First-principles data

With r²SCAN+rVV10, we obtain for rhombohedral Sn$_2$KRbO$_3$ (space group No. 166) a ΔE$_f$ of -1.62 eV per atom.

With r2SCAN, we obtain for orthorhombic CuNa$_2$O$_2$ (space group No. 71) a ΔE$_f$ of -1.22 eV per atom.

With r2SCAN, we obtain for cubic SnNb (space group No. 198) a ΔE$_f$ of -0.11 eV per atom.

Calculations on orthorhombic Ni$_3$Co$_7$ (space group No. 38) with PBEsol yield a ΔE$_f$ of 0.01 eV per atom.